Crystal, Space group, Functional, Calculated E_g (direct) [eV]
cristobalite-type PNO, #24, DFT-HSE06, 7.256